When Hf<sub>5</sub>CN<sub>4</sub> (I4/m) is calculated with PBE, the volume is 11.9 Å³/atom. When In<sub>2</sub>Te<sub>3</sub> (P3m1) is calculated with r2SCAN+D3(BJ), the density of states within about 0.2 eV of the Fermi level is 0.281 states/eV per atom. When Cs<sub>2</sub>MgMnF<sub>6</sub> (R3m) is calculated with PBE+U, the formation energy is -3.26 eV/atom. We ran PBEsol on ZrTa<sub>2</sub>B<sub>3</sub> (P-3m1) and found that its formation energy is -0.61 eV/atom. When MgCdSnGeO6 (R3) is calculated with r2SCAN, the volume is 11.0 Å³/atom. When Ti5W3C4 (R3m) (-0.5% biaxial strain in the (0001) plane) is calculated with PET-MAD-S 1.6 (machine-learned potential), the volume is 12.7 Å³/atom. When LuTaO<sub>4</sub> (I4<sub>1</sub>/amd) is calculated with PBEsol, the hole mass (harmonic mean over directions) is 1.892 m_e, the shear modulus (Hill average) is 28.18 GPa, the Young's modulus (Hill average) is 79.54 GPa, the elastic constant C11 is 257.1 GPa and the elastic constant C12 is 96.44 GPa. We ran PBEsol on Sr2PtTeO6 (I4/m) (remark: doubtful: it includes the strain energy of another functional's geometry) and found that its formation energy is -1.73 eV/atom. When Co<sub>2</sub>Al<sub>5</sub> (C2/m) (+1.6% biaxial strain in the (100) plane) is calculated with PET-OMAD-S (machine-learned potential), the energy relative to the unstrained cell is 4.900 meV/atom and the mean in-plane stress, positive in tension is 3.527 GPa. When Zr<sub>4</sub>Cr<sub>2</sub>C<sub>3</sub>N<sub>3</sub> (P4mm) (spins alternating (100) planes) is calculated with SCAN, the net magnetic moment is 0.03 μB/atom. We ran PBEsol on Hg<sub>2</sub>SSe (R3m) (remark: without LO-TO splitting) and found that its highest zone-center phonon frequency is 244 cm-1. We ran r2SCAN on Sr3GeSe (P3m1) (remark: doubtful) and found that its hole mass (harmonic mean over directions) is 0.600 m_e. When SnGeC<sub>2</sub> (Cm) (+0.5% biaxial strain in the (001) plane) is calculated with HSE06@PBE, the theoretical band gap is 2.75 eV. We ran PET-MAD-S 1.6 (machine-learned potential) on NaCl-type SnSb and found that its shear modulus (Hill average) is 32.70 GPa, its Young's modulus (Hill average) is 82.41 GPa, its elastic constant C11 is 131.8 GPa, its elastic constant C12 is 19.95 GPa, its elastic constant C44 is 22.48 GPa and its Poisson's ratio (Hill average) is 0.260. We ran LDA on RbVFeO<sub>6</sub> (Imma) and found that its formation energy is -1.87 eV/atom. When a nanosheet of NaSbBr<sub>4</sub> (on the lattice of AgSbBr4) is calculated with PW91 (remark: doubtful), the hole mass (harmonic mean over directions) is 2.032 m_e.